Simulation summary

[r²SCAN+rVV10] Y2AlInO6 (space group P21/c): volume = 11.4 Å³ per atom
[DFT-HSE06] ordered CdS0.6Se0.4 (space group #119), under uniaxial strain of -2% in the [001] direction: volume = 26.7 Å³ per atom
[optB88-vdW] Ba2Pb2SbSe2Br (space group I4/mmm): volume = 37.2 Å³ per atom
[r²SCAN+SOC] La2Y3LiS8 (space group P1): volume = 21.9 Å³ per atom
[DFT-r2SCAN] ScTiCu4GeAl (space group P4/mmm): volume = 13.9 Å³ per atom
[DFT-r2SCAN] CsHBrI (space group #6): volume = 43.5 Å³ per atom
[PET-OMat-S (machine-learned potential)] TlCuHfSe3 (space group #63): volume = 24.3 Å³ per atom
[DFT-HSE06] MgAg2SiSSe3 (space group Cm): volume = 24.4 Å³ per atom
[DFT-HSE06] HfTe (space group #187), under 4 GPa: volume = 22.4 Å³ per atom
[DFT-r2SCAN] ordered In2As0.5P0.5Bi (space group #82): volume = 32.3 Å³ per atom
[PET-OMat-S (machine-learned potential)] CdBe3Te4 (space group Pmm2): volume = 25.7 Å³ per atom
[OFR2] Al2Ga2As3Sb (space group Amm2): volume = 24.1 Å³ per atom